First-principles data

Within PBEsol, the band of the O-H stretch of OH bonded to Si (one mode per cell) at the reacting site after the step Al-O-H* + HfCl4 → Al-O-HfCl3* + HCl (earlier: AlMe3 monomer binds at O-H and loses Me as CH4, then H2O replaces the grafted group's Me with OH, releasing CH4 (twice)) on OH-terminated α-cristobalite SiO₂(101) with 4.9 single Si-OH groups per nm² (cell area 1.6 nm²) (remark: not checked against measurements; the product may have lower forms; rough, from few k-points) is found to have an infrared intensity (per cell, summed over both in-plane directions) of 270 km/mol.